First-principles data

trigonal magnesium zinc oxide (MgZnO₂) in P3m1, trigonal, ordered P3m1 structure with 17% unlike-atom pairs | SevenNet-0 (machine-learned potential) | formation energy from the elements -2.1 eV per atom